Formula & Functional & Remark & Harmonic specific heat at 500 K [J/g·K] & Harmonic specific heat at 600 K [J/g·K] \\
\hline
amorphous Ba40Hf30Zr30 oxide & r2SCAN+rVV10 & a learned potential made the glass & 0.368 & 0.377 \\